{"formula": "N2 adsorbed on Ru(0001) precovered with 3.1 Me-amd per nm²", "case": "1.59 nm² cell, Me-amd: N,N'-dimethylacetamidinate", "xc": "optB88-vdW//rev-vdW-DF2", "remark": "the same calculation in rev-vdW-DF2 missed its lab check on clean surfaces", "adsorption energy, with more negative values meaning stronger binding [eV]": -0.77}
{"formula": "adsorbed Si2H6 on Mo(321) with preadsorbed (CH3)3CN at 3.0 per nm²", "case": "slab cell with a surface area of 1.67 nm²", "xc": "RPBE//rev-vdW-DF2", "remark": "the same calculation in rev-vdW-DF2 missed its lab check on clean surfaces; an adsorbed state may be short-lived; only a state on top of the layer, and a chemisorbed one may have been missed; it may split as it lands; the layer has a lower arrangement that the search missed", "adsorption energy, with more negative values meaning stronger binding [eV]": 0.23}
{"formula": "Ni(dmap)2 adsorbed on Ni/Si-terminated NiSi(111) precovered with 1.3 dmap per nm²", "case": "1.54 nm² cell, dmap: 1-dimethylamino-2-propoxide", "xc": "rev-vdW-DF2", "remark": "this method missed its lab check on clean surfaces", "adsorption energy, with more negative values meaning stronger binding [eV]": -4.28}
{"formula": "ZrCp(NMe2)3 adsorbed on bare β-Ga2O3(010)", "case": "coverage 0.73 per nm², intact", "xc": "RPBE-D3//r2SCAN+rVV10", "remark": "not checked against measurements; the surface is metastable, as it has a lower form; a bond of the surface opens", "Ead (negative values indicate attraction to the surface) [eV]": -3.96}
{"formula": "BCl3 on fluorine-treated MgO(111), bridging F density 13.1 nm⁻²", "case": "undissociated, 1.09 molecules/nm²", "xc": "RPBE-D3//r2SCAN+rVV10", "remark": "not checked against measurements", "Ead (negative values indicate attraction to the surface) [eV]": -0.34}
{"formula": "I adsorbed as a single atom on CoSi(100) with Co/Si termination and 20.5 Co per nm² preadsorbed", "case": "slab cell with a surface area of 1.17 nm²", "xc": "optB88-vdW//rev-vdW-DF2", "remark": "the same calculation in rev-vdW-DF2 missed its lab check on clean surfaces", "adsorption energy, with more negative values meaning stronger binding [eV]": -3.24, "change in adsorption energy relative to the clean surface (positive = weaker binding) [eV]": -0.56}
{"formula": "adsorbed Rh(CH2CHCH2)3 on Rh(211) with preadsorbed CO at 7.3 per nm²", "case": "slab cell with a surface area of 1.78 nm²", "xc": "RPBE//rev-vdW-DF2", "remark": "the same calculation in rev-vdW-DF2 missed its lab check on clean surfaces; an adsorbed state may be short-lived", "adsorption energy, with more negative values meaning stronger binding [eV]": 1.67}
{"formula": "SiH2I2 adsorbed on Si(100)-(2×1) with one NH2 and one H per dimer, all NH2 on the same side of the row", "case": "undissociated, 0.85 molecules/nm²", "xc": "HSE06-D3//r2SCAN+rVV10", "remark": "not checked against measurements; at best metastable, as a reacted form is lower in r2SCAN+rVV10", "Ead (negative values indicate attraction to the surface) [eV]": -0.80}
{"formula": "SiHCl3 adsorbed on the F-precovered Si-terminated C54-TiSi2(111) surface (13.2 F/nm²)", "case": "slab cell with a surface area of 1.36 nm²", "xc": "rev-vdW-DF2", "remark": "this method missed its lab check on clean surfaces; the surface itself rearranges; the layer rearranges into a lower form than its reference; the search may have missed a lower arrangement of the layer; may include a further rebuilding of the surface; the layer is metastable", "adsorption energy, with more negative values meaning stronger binding [eV]": -0.38}
{"formula": "RuO4 adsorbed on Ru/Si-terminated CsCl-type RuSi(110) precovered with 7.2 CH3 per nm²", "case": "slab cell with a surface area of 0.97 nm²", "xc": "rev-vdW-DF2", "remark": "this method missed its lab check on clean surfaces; the surface itself rearranges; an adsorbed state may be short-lived", "adsorption energy, with more negative values meaning stronger binding [eV]": -4.04, "change in adsorption energy relative to the clean surface (positive = weaker binding) [eV]": 0.71}
{"formula": "RuCl4 adsorbed on Al-terminated RuAl(100) precovered with 16.7 H per nm²", "case": "1.07 nm² cell", "xc": "optB88-vdW//rev-vdW-DF2", "remark": "the same calculation in rev-vdW-DF2 missed its lab check on clean surfaces; the layer rearranges into a higher form than its reference, and a lower one may exist; it may split as it lands", "adsorption energy, with more negative values meaning stronger binding [eV]": -7.05, "change in adsorption energy relative to the clean surface (positive = weaker binding) [eV]": -0.11}
{"formula": "CH3 on Al/Rh-terminated RhAl(110) at an initial Al adatom coverage of 9.9 × 10¹⁴ cm⁻²", "case": "slab cell with a surface area of 1.01 nm²", "xc": "r2SCAN+rVV10//rev-vdW-DF2", "remark": "the same calculation in rev-vdW-DF2 missed its lab check on clean surfaces", "adsorption energy, with more negative values meaning stronger binding [eV]": -2.76, "change in adsorption energy relative to the clean surface (positive = weaker binding) [eV]": -0.85}
{"formula": "PH3-adsorbed hydroxylated m-ZrO2 (001) surface, 7.5 bridging OH groups/nm²", "case": "undissociated, 0.93 molecules/nm²", "xc": "rev-vdW-DF2//r2SCAN+rVV10", "remark": "not checked against measurements", "Ead (negative values indicate attraction to the surface) [eV]": -0.44}
{"formula": "HfCp(NMe2)3 adsorbed on fluorinated anatase TiO2(101), with 5.2 terminal F and 5.2 bridging F per nm²", "case": "undissociated, 0.86 molecules/nm²", "xc": "rev-vdW-DF2//r2SCAN+rVV10", "remark": "not checked against measurements; the gap nearly closes, so it's sensitive to the cell and method", "Ead (negative values indicate attraction to the surface) [eV]": -1.47}
{"formula": "Hf(NEtMe)4 adsorbed on hydroxylated rutile SnO2(110), with 4.7 terminal OH and 4.7 bridging OH per nm²", "case": "coverage 0.58 per nm², intact", "xc": "r2SCAN+rVV10", "remark": "not checked against measurements; the gap nearly closes, so it's sensitive to the cell and method; depends on the slab's thickness; at best metastable, as a reacted form is lower in r2SCAN+rVV10", "Ead (negative values indicate attraction to the surface) [eV]": -1.51}
{"formula": "OH on the bare RuO2(110) surface", "case": "undissociated, 0.85 molecules/nm²", "xc": "r2SCAN+rVV10", "remark": "this method missed its lab check; the slab's magnetism is unchecked; the slab's magnetism is probably much exaggerated", "Ead (negative values indicate attraction to the surface) [eV]": -3.06}
{"formula": "Hf(NMe2)4 adsorbed on AlN(0001), with three F for every four top Al atoms", "case": "coverage 1.00 per nm², intact", "xc": "ωB97M-V//r2SCAN+rVV10", "remark": "not checked against measurements; partly dissociated, with a bond stretched by over 18%; the slab has an unscreened polarization field; a bond of the surface opens", "Ead (negative values indicate attraction to the surface) [eV]": -5.38}
{"formula": "H2 on the Si-terminated RhSi(011) surface (MnP type, axes b < a < c) with a precoverage of 15.2 H per nm²", "case": "slab cell with a surface area of 1.58 nm²", "xc": "r2SCAN+rVV10//rev-vdW-DF2", "remark": "the same calculation in rev-vdW-DF2 missed its lab check on clean surfaces", "adsorption energy, with more negative values meaning stronger binding [eV]": -0.05, "change in adsorption energy relative to the clean surface (positive = weaker binding) [eV]": 0.00}
{"formula": "HI* on Ir(111) with C5H5 preadsorbed at 1.9 nm⁻²", "case": "slab cell with a surface area of 1.61 nm²", "xc": "RPBE//rev-vdW-DF2", "remark": "the same calculation in rev-vdW-DF2 missed its lab check on clean surfaces; the layer rearranges into a lower form than its reference", "adsorption energy, with more negative values meaning stronger binding [eV]": 0.07}
{"formula": "HNMe2 adsorbed on fluorinated α-Al2O3(1-102), with 8.2 terminal F and 8.2 bridging F per nm²", "case": "undissociated, 0.82 molecules/nm²", "xc": "rev-vdW-DF2//r2SCAN+rVV10", "remark": "not checked against measurements; the surface is metastable, as it has a lower form; a bond of the surface opens", "Ead (negative values indicate attraction to the surface) [eV]": -2.08}
{"formula": "ZrCl4/c(2×2)-Cl/Cu(100), θ(Cl) = 0.5 ML in fourfold hollow sites", "case": "undissociated, 0.99 molecules/nm²", "xc": "rev-vdW-DF2", "remark": "not checked against measurements", "Ead (negative values indicate attraction to the surface) [eV]": -0.39}
{"formula": "Ta(NtBu)(NEt2)3 adsorbed on bare GaAs(110)", "case": "undissociated, 0.55 molecules/nm²", "xc": "RPBE-D3//r2SCAN+rVV10", "remark": "the same calculation in r2SCAN+rVV10 missed its lab check", "Ead (negative values indicate attraction to the surface) [eV]": -1.05}
{"formula": "HF on the Si-terminated tetragonal WSi2(112) surface at an initial F coverage of 16.9 atoms/nm²", "case": "slab cell with a surface area of 1.24 nm²", "xc": "optB88-vdW//rev-vdW-DF2", "remark": "the same calculation in rev-vdW-DF2 missed its lab check on clean surfaces; the surface itself rearranges; the layer has a lower arrangement that the search missed; may include a further rebuilding of the surface", "adsorption energy, with more negative values meaning stronger binding [eV]": -0.26, "change in adsorption energy relative to the clean surface (positive = weaker binding) [eV]": 0.01}
{"formula": "Ti(NMe2)4 adsorbed on fluorinated bixbyite In2O3(111), with 3.4 bridging F per nm²", "case": "coverage 0.56 per nm², intact", "xc": "ωB97M-V//r2SCAN+rVV10", "remark": "not checked against measurements; a bond of the surface opens", "Ead (negative values indicate attraction to the surface) [eV]": -2.78}